Calculated properties

r2SCAN gives Na on B's site in zinc-blende BP (space group F-43m) a shortest Na–P bond length, q = -2 of 2.24 Å and a Na displacement from the ideal lattice site, charge state -2 of 0.68 Å.